DFT results

DFT (r2SCAN) run on BaZrN2 (barium zirconium nitride) in P4/nmm, (100) surface plane, outermost layer BaZrN2, subsurface BaZrN2 finished: outer atoms move out from slab middle (Ba) = -0.09 Å, outer atoms move out from slab middle (Zr) = -0.10 Å
r2SCAN+rVV10 run on (110) C8H9CoNO6 surface in P-1, outermost layer H (out of HON), subsurface 2 H (out of 3 H), H (out of 3 H), ON (out of HON) and 2 H finished: outer atoms move out from slab middle (H) = 0.00 Å
r2SCAN+rVV10 run on (010) Cd(H2PO3)2·H2O surface in P-1, outermost layer H, subsurface O finished: outer atoms move out from slab middle (H) = 0.09 Å
DFT (r2SCAN) run on Cr2C (dichromium carbide) in Pnnm, (110) surface plane, outermost layer Cr, subsurface Cr and 2 C finished: outer atoms move out from slab middle (Cr) = 0.04 Å
DFT (r2SCAN) run on ScSi (scandium monosilicide) in Pnma, (001) surface plane, outermost layer Sc, subsurface Si finished: outer atoms move out from slab middle (Sc) = -0.12 Å
DFT (r2SCAN) run on Ru2Al3 intermetallic in I4/mmm, (101) surface plane, outermost layer a half-occupied layer of Al, subsurface Al and Ru finished: outer atoms move out from slab middle (Al) = -0.32 Å
DFT (r2SCAN) run on Y5S7 (yttrium sulfide) in C2/m, (101) surface plane, outermost layer S, subsurface S, S and Y finished: outer atoms move out from slab middle (S) = -0.25 Å
DFT (r2SCAN) run on (11-1) Mg3PdO8B2 surface in C2/m, outermost layer O, subsurface 2 O finished: outer atoms move out from slab middle (O) = -0.11 Å
DFT (r2SCAN) run on ZrRuRhAl intermetallic in F-43m, (100) surface plane, outermost layer a half-occupied layer of RuRh, subsurface ZrAl finished: outer atoms move out from slab middle (Rh) = -0.29 Å, outer atoms move out from slab middle (Ru) = -0.29 Å
DFT (r2SCAN) run on Co2Al2Si (cobalt aluminum silicide) in P-3m1, (10-10) surface plane, outermost layer a half-occupied layer of Si, subsurface CoAl finished: outer atoms move out from slab middle (Si) = -0.20 Å
DFT (r2SCAN) run on (110) Heusler-type trimanganese silicide surface, outermost layer Mn3Si, subsurface Mn3Si finished: outer atoms move out from slab middle (Mn) = 0.11 Å, outer atoms move out from slab middle (Si) = 0.04 Å
DFT (r2SCAN) run on (0001) ordered Hf0.25Zr0.75N surface in R-3m, outermost layer a half-occupied layer of Hf, subsurface N finished: outer atoms move out from slab middle (Hf) = -0.23 Å
DFT (r2SCAN) run on UPdSb (uranium palladium antimonide) in P6_3/mmc, (10-10) surface plane, outermost layer PdSb, subsurface 2 U finished: outer atoms move out from slab middle (Pd) = -0.17 Å, outer atoms move out from slab middle (Sb) = 0.07 Å
DFT (r2SCAN) run on AgMo6S8 (silver molybdenum sulfide) in R-3, (11-20) surface plane, outermost layer S, subsurface MoS finished: outer atoms move out from slab middle (S) = 0.07 Å
DFT (r2SCAN) run on EuNiGe2 in Cmcm, (001) surface, ending in EuNiGe2 over EuNiGe2 finished: outer atoms move out from slab middle (Eu) = 0.07 Å, outer atoms move out from slab middle (Ni) = -0.06 Å, outer atoms move out from slab middle (Ge) = 0.06 Å
r2SCAN+rVV10 run on (-121) Cs(C2HO4)(C2H2O4)·2H2O surface in P-1, outermost layer O, subsurface O and H finished: outer atoms move out from slab middle (O) = -0.05 Å
DFT (r2SCAN) run on (110) ordered Hf0.25Ti0.75C surface in Pm-3m, outermost layer a half-occupied layer of Ti2C2, subsurface HfTiC2 finished: outer atoms move out from slab middle (Ti) = -0.24 Å, outer atoms move out from slab middle (C) = -0.13 Å
DFT (r2SCAN) run on Sr2Au4GaSi3 in P-4m2, (112) surface, ending in AuSi over Sr2Au2GaSi finished: outer atoms move out from slab middle (Au) = -0.39 Å, outer atoms move out from slab middle (Si) = -0.03 Å
r2SCAN+rVV10 run on CuTiSn2S5 (copper titanium tin sulfide) in Cmc2_1, (010) surface plane, outermost layer S, subsurface S and Cu finished: outer atoms move out from slab middle (S) = -0.43 Å
r2SCAN+rVV10 run on (001) Sr3Se2S surface in Immm, outermost layer a half-occupied layer of SrS, subsurface Sr finished: outer atoms move out from slab middle (Sr) = -0.19 Å, outer atoms move out from slab middle (S) = -0.12 Å
DFT (r2SCAN) run on Zr5CuSn3 intermetallic in P6_3/mcm, (10-11) surface plane, outermost layer a half-occupied layer of Zr2Cu, subsurface Sn, Zr, ZrSn, Zr, Sn, Zr2Cu and Sn finished: outer atoms move out from slab middle (Zr) = -0.38 Å, outer atoms move out from slab middle (Cu) = 0.01 Å
DFT (r2SCAN) run on Tm(SeO3)Cl in Pnma, (010) surface, ending in O over TmSeOCl finished: outer atoms move out from slab middle (O) = 0.03 Å
DFT (r2SCAN) run on 3R-AgNiO2 in R-3m, (10-11) surface, ending in half a plane of Ni over O finished: outer atoms move out from slab middle (Ni) = -0.36 Å
DFT (r2SCAN) run on TiCuSi (titanium copper silicide) in Pnma, (210) surface plane, outermost layer Si, subsurface Ti finished: outer atoms move out from slab middle (Si) = 0.01 Å